HoRh3C (holmium rhodium carbide) [Pm-3m]; HSE06 hybrid DFT; undoped carriers of each sign (300 K): 6.2e+20 per cm³; undoped carriers of each sign (600 K): 6.3e+20 per cm³; undoped carriers of each sign (900 K): 7e+20 per cm³
zinc-blende mercury selenide [F-43m]; r2SCAN with spin–orbit coupling (remark: The undoped crystal's own electrons and holes change the coefficient by 10 μV/K or more up to 10¹⁹ per cm³ at 300 K, up to 10²⁰ at 600 K and up to 10²⁰ at 900 K, and the second set's often at heavier doping and lower temperature too. Those values, of which some even have their sign reversed, hang on the overlap, and on giving electrons and holes the same relaxation time. r2SCAN can close a real gap. HSE06 gives these bands no gap); undoped carriers of each sign (300 K): 3.6e+18 per cm³; undoped carriers of each sign (600 K): 1.1e+19 per cm³; undoped carriers of each sign (900 K): 2.2e+19 per cm³